Crystal, System, Functional, Remark, Initial-state gallium 1s core-electron binding energy minus its mean value in the film without defects [eV], "Ga 1s binding energy shift in the initial-state approximation, relative to the same atom without the defect [eV]"
Ga2O3 (amorphous), "Ga atom (bonded to 5 O; 3.05 Å from the defect) at an O vacancy holding one H (charge +1; as H on metal; the missing O was bonded to 3 Ga; nearest metals Ga at 1.8 Å, Ga at 2.0 Å, Ga at 2.3 Å, Ga at 3.1 Å and Ga at 3.2 Å)", r2SCAN, "not checked against measurements; a learned potential made the glass; without the cell's charged background, about 0.2 eV higher per unit of positive charge; with the core hole its sign may differ", 0.34, 0.21
"amorphous multicomponent oxide with In, Ga and Zn cations in a mole ratio of 1:3:6", "Ga atom (bonded to 4 O; 2.36 Å from the defect) at interstitial H (charge +1; as a hydroxyl; nearest metals Ga at 2.4 Å, Zn at 2.6 Å, Zn at 2.7 Å, Zn at 2.8 Å and Ga at 3.2 Å)", r2SCAN, "not checked against measurements; a learned potential made the glass; without the cell's charged background, about 0.2 eV higher per unit of positive charge; with the core hole its sign may differ", 0.01, 0.28